| Crystal | System | Functional | Remark | ΔBE(Hf 4f7/2) vs. the substrate peak [eV] |
|---|---|---|---|---|
| a-HfO2 functionalized with OH at 6.7 groups/nm² | surface Hf atom (bonded to 7 O; 2.5 Å below the adsorbate-free surface's top heavy atom) beside reacted HCl (split into Cl (on Hf) and H (on O)), adsorption density 0.84 nm⁻² | PBEsol ΔSCF on r2SCAN+rVV10 geometries | its lab check passed, but had no case like this; one small patch, and a learned potential made the glass; other products may be lower; less sure for a transition metal in a compound | 0.57 |